Calculated properties

We ran r2SCAN meta-GGA on the 193Ir Mössbauer spectrum of Sr4IrPd in C2/c and found that its isomeric shift of iridium referred to Ir metal is 1.80 mm/s.
When Ir-193 Moessbauer spectrometry of FeIr4Ga3 in P4/mmm is calculated with r2SCAN meta-GGA, the isomeric shift of iridium referred to Ir metal is -1.04 mm/s.